Simulation summary

DFT (r2SCAN) predicts that the (111) surface of Hf3SiO8 (P-43m) has a surface energy of 1.49 J/m2.

r²SCAN+rVV10 gives silver in an interstitial position (Ag_{i}) in InSnSb (P3m1) a binding energy of one added Ag atom of -0.64 eV, a volume that one added Ag atom takes up of 20.0 Å³ and a change of the cell's net moment with one Ag atom added of 0.00 μB.

r²SCAN+rVV10 gives K3Zn2F7 (I4/mmm) a bulk modulus of 67 GPa.

DFT-PBEsol predicts that HfGeSe (P4/nmm) has a formation energy of -1.02 eV/atom.

DFT (r2SCAN) predicts that SmGaTe2 (P2_1/m) has a formation energy of -1.14 eV/atom.

r²SCAN+rVV10 predicts that ZrV2Ga4 (I4/mmm) has a shear modulus of 98 GPa and a Young's modulus of 235 GPa.

DFT (r2SCAN) predicts that the Pd2HfGa(20-23) surface (P6_3/mmc) has a work function of 4.16 eV.

DFT (r2SCAN) predicts that Zr4CuO2 (Cmcm) has a volume of 15.2 Å³/atom.